When the Li_Al defect in tetragonal copper zinc aluminum telluride (CuZn2AlTe4) [I-42m] is calculated with the study of a defect (r²SCAN, against HSE06's band edges), the defect's formation energy in mid-gap, under the growth that favours it is 0.18 eV.